Calculations on a B atom (in B2H5; bonded to 3 H and B, and to 2 Ru of the surface) of reacted B2H6 (split into B2H5 (on Ru) and H (on Ru)) on bare (0001)-oriented ruthenium surface (coverage 0.99 per nm²) with r2SCAN ΔSCF on r2SCAN+rVV10 geometries (remark: its lab check passed, but had no case like this; other products may be lower) yield a core-level B 1s binding energy (from the Fermi level, calibrated to one measured line) of 188.94 eV.
Calculations on a 3-atom Ru cluster on α-cristobalite SiO2(101) with 4.9 NH2 per nm² (lowest form found, unreacted with the surface) with r2SCAN+rVV10 (remark: this method missed its lab check; may include a change of the surface itself; rests on an intact structure that is metastable against reacting with the surface; the surface is metastable, as it has a lower form) yield an energy per atom relative to the bulk metal of 3.77 eV and a binding energy per atom against free atoms (positive if bound) of 2.90 eV.
Calculations on a Ga atom (bonded to 4 O; 3.81 Å from the defect) at interstitial H (charge -1; as H on metal; nearest metals In at 1.8 Å, In at 2.6 Å, In at 3.2 Å, In at 3.4 Å and Ga at 3.4 Å) in amorphous indium gallium zinc oxide with an atomic ratio of In:Ga:Zn = 1:2:1 with HSE06 on r2SCAN geometries (remark: such values missed their lab check; a learned potential made the glass; usually not the lowest form at this charge) yield a quadrupole coupling C_Q of ⁷¹Ga of 12.6 MHz.
Calculations on ZrO2:Lu (Pca2₁, 6.25% cation-site substitution, 1.56% of O sites vacant for charge balance) ((111) film at -2% biaxial strain, one quasi-random Zr30Lu2O63 cell, single domain, axis 1 the long one and 3 along the polarization as counted from fluorite) with DFT-LDA (remark: not checked against measurements) yield a piezoelectric constant e33 of -2.19 C/m², a piezoelectric constant e31 of -0.39 C/m², a piezoelectric constant e32 of -1.84 C/m², a piezoelectric constant e15 of -0.01 C/m² and a piezoelectric constant e24 of 0.83 C/m².
Calculations on the aqueous cleavage of the Si-O bond of Si(OCH3)2(CH=CH2)-OCH3 by acid hydrolysis with H3O⁺ (3 further explicit waters, etchant at 1 mol/L, associative path) with r2SCAN-D4/SMD//B3LYP-D4 (remark: this method missed its lab check; probably too high, as the hydronium must stay beside the bond) yield a Gibbs energy barrier at 25 °C (largest rise from the reactants or any minimum reached first) of 77.9 kJ/mol and a log10 of the Eyring rate per bond in s⁻¹ (25 °C, 1 mol/L of etchant) of -0.9.
With transition-state theory on optB88-vdW//r2SCAN+rVV10, we obtain for the reaction O-H* + MoO2(acac)2 → O-MoO(OH)(acac)2* (MoO2(acac)2 = bis(acetylacetonato)dioxomolybdenum) on amorphous Ta2O5 with 4.7 OH per nm² (1.27 nm² cell, gas at 10 Pa) (remark: r2SCAN+rVV10 missed its lab check on sticking probabilities; one patch of a glass that a learned potential made; the slab has a lower form; with estimated vibrations) a log10 of the rate constant of the reaction from the adsorbed state in s⁻¹ (250 °C) of 3.0.
With HSE06 (partly with r2SCAN force constants) + T-matrix and Boltzmann transport, we obtain for substitutional Ba on the Si site (Ba_Si) in 4H-silicon carbide (4H polytype, quasi-cubic (k) Si site, charge -2, no free-carrier scattering, averaged over directions) (remark: the same calculation in r2SCAN missed its lab check on dopants that give free carriers; the defect's scattering is probably a little low; rough, as it's largely extrapolated to long waves; from a small supercell, whose images affect the defect strongly) a lattice thermal conductivity at 300 K (1e21 defects/cm³) of 36.4 W/(m K).
Calculations on the gas-phase reaction Mo(OEt)6 + NH3 → Mo(NH2)(OEt)5 + EtOH with PBE0-D3(BJ) (remark: not checked against measurements) yield a reaction enthalpy at 298 K of 44.7 kJ/mol and a reaction entropy at 298 K and 1 bar of 38 J/(mol K).
Calculations on the reaction Mo(CO)6 → Mo(CO)5* + CO on amorphous Si3N4 with 4.3 NH2 and 4.3 NH per nm² (1.16 nm² cell, gas at 10 Pa) with transition-state theory on optB88-vdW//r2SCAN+rVV10 (remark: not checked against measurements; its edge-sharing tetrahedra may be unusually reactive; one patch of a glass that a learned potential made; the slab has a lower form) yield a Arrhenius activation energy of desorption of the gaseous product (250 °C) of 0.28 eV and a log10 of the rate constant of desorption of the gaseous product in s⁻¹ (250 °C) of 11.7.
With r2SCAN on r2SCAN+rVV10 geometries, we obtain for a C atom (in CH3; bonded to 3 H, and to Si of the surface) of reacted InMe3 (split into C2H6In (on Ge and O) and CH3 (on Si)) on OH/H-terminated Si0.5Ge0.5(100) (OH on Si and H on Ge of each dimer, alternating sides along the row) (coverage 0.82 per nm²) (remark: one random arrangement of the alloy; other products may be lower) a Bader charge of C (ground state) of -0.73 e, a Bader charge of C (with the core hole, counting its charge) of -1.40 e and an adsorbate's gain of Bader electrons with the core hole (which overstates the charge transfer) of 0.25.
Calculations on the gas-phase dissociative electron attachment e⁻ + AlMe2(acac) → AlMe2⁻ + acac (acac: acetylacetonato) with B2GP-PLYP-D3(BJ)//ωB97X-D3(BJ) (remark: not checked against measurements) yield a thermochemical threshold energy at 0 K of 5.21 eV.
Calculations on P21/c ZrO2 co-doped with 12.5% Gd and 6.25% Ce on the cation sublattice, charge-compensated by vacancies on 3.12% of O sites (stress-free, one quasi-random Zr26Gd4Ce2O62 cell) with r²SCAN yield a mean static permittivity (at fixed strain) of 21.1, a lowest principal static permittivity (at fixed strain) of 18.7, a middle principal static permittivity (at fixed strain) of 21.1 and a highest principal static permittivity (at fixed strain) of 23.3.